crystal; space group; system; theory; result
NiAu2; I4/mmm; -; MACE-MPA-0 (machine-learned potential); formation enthalpy 0.06 eV/atom
BiAu2Pd2; #127; (100)-oriented surface, film thickness 14.5 Å; DFT (LDA); work function Φ 5.15 eV